Calculated properties

Within HSE06 on r2SCAN geometries, an O atom (bonded to 1 In, 1 Ga and 2 Zn; to 1 In, 2 Ga and 1 Zn without the defect; 1.65 Å from the defect) at an O vacancy (charge +2; the missing O was bonded to 1 Ga and 3 Zn; nearest metals Zn at 2.0 Å, Zn at 2.0 Å, Ga at 2.2 Å, Zn at 2.8 Å and Ga at 3.0 Å) in amorphous indium gallium zinc oxide with an atomic ratio of In:Ga:Zn = 1:3:6 (remark: such values missed their lab check; a learned potential made the glass; includes a lasting rearrangement of the glass) is found to have a C_Q(¹⁷O) of 4.06 MHz.
An O atom (bonded to 4 In; 1.64 Å from the defect) at an O vacancy (charge +2; the missing O was bonded to 4 In; nearest metals In at 2.1 Å, In at 2.2 Å, In at 2.5 Å, In at 2.7 Å and In at 3.0 Å) in amorphous In-Ga-Zn oxide (In:Ga:Zn = 10:1:1) was studied in LAK on r2SCAN geometries (remark: such values missed their lab check; a learned potential made the glass; includes a lasting rearrangement of the glass), where its C_Q(¹⁷O) equals 3.50 MHz.
An O atom (bonded to 2 In and 1 Ga at 1.93 to 2.13 Å) in amorphous indium gallium oxide with an atomic In:Ga ratio of 1:5 (defect-free, quenched sample 7) was studied in r²SCAN (remark: such values missed their lab check; a learned potential made the glass; the sign means little, as η is near 1), where its C_Q(¹⁷O) equals -5.18 MHz and its EFG tensor asymmetry equals 0.95.
Within LAK on r2SCAN geometries, an O atom (bonded to 2 In and 1 Ga; 3.71 Å from the defect) at an O vacancy holding one H (charge +1; as H on metal; the missing O was bonded to 2 In, 1 Ga and 1 Zn; nearest metals Ga at 1.8 Å, Zn at 2.1 Å, In at 2.2 Å, In at 2.5 Å and In at 3.4 Å) in amorphous In-Ga-Zn oxide (In:Ga:Zn = 3:2:1) (remark: such values missed their lab check; a learned potential made the glass) is found to have a C_Q(¹⁷O) of 4.09 MHz.
Within LAK on r2SCAN geometries, an O atom (bonded to 2 Ga and 1 Zn; 3.17 Å from the defect) (the higher in coupling of 2 such) at an O vacancy (charge +2; the missing O was bonded to 2 Ga and 1 Zn; nearest metals Ga at 1.9 Å, Zn at 2.0 Å, Ga at 2.7 Å, Ga at 3.3 Å and Zn at 3.4 Å) in amorphous Ga-Zn oxide (Ga:Zn = 1:1) (remark: such values missed their lab check; a learned potential made the glass) is found to have a C_Q(¹⁷O) of 4.98 MHz.
An O atom (bonded to 3 In and 1 Zn; 2.60 Å from the defect) at an O vacancy (charge +2; the missing O was bonded to 1 In, 2 Ga and 1 Zn; nearest metals In at 2.0 Å, Ga at 2.0 Å, Zn at 2.2 Å, Ga at 2.4 Å and Ga at 3.4 Å) in amorphous indium gallium zinc oxide with an atomic ratio of In:Ga:Zn = 2:3:1 was studied in HSE06 on r2SCAN geometries (remark: such values missed their lab check; a learned potential made the glass; includes a lasting rearrangement of the glass), where its C_Q(¹⁷O) equals 3.70 MHz.
An O atom (bonded to 1 Ga and 3 Zn; 2.88 Å from the defect) at an O vacancy with one H 2.6 Å away (charge -1; as H on metal; the missing O was bonded to 1 Ga and 3 Zn; the metals nearest to the vacant site are Ga at 1.5 Å, Zn at 1.7 Å, Zn at 1.8 Å, Zn at 3.0 Å and Ga at 3.3 Å) in amorphous indium gallium zinc oxide with an atomic ratio of In:Ga:Zn = 1:3:2 was studied in HSE06 on r2SCAN geometries (remark: such values missed their lab check; a learned potential made the glass; metals trap two of the electrons, and in HSE06 such forms are almost never as stable as charge +1), where its C_Q(¹⁷O) equals 4.13 MHz.
An O atom (bonded to 1 In, 1 Ga and 1 Zn; 2.75 Å from the defect) at interstitial H (charge +1; as a hydroxyl; nearest metals Zn at 2.4 Å, Zn at 2.4 Å, Zn at 2.7 Å, In at 2.8 Å and Ga at 2.9 Å) in underdense amorphous InGaZnO4 of density 5.24 g/cm³ was studied in HSE06 on r2SCAN geometries (remark: such values missed their lab check; a learned potential made the glass; includes a lasting rearrangement of the glass), where its C_Q(¹⁷O) equals 5.39 MHz.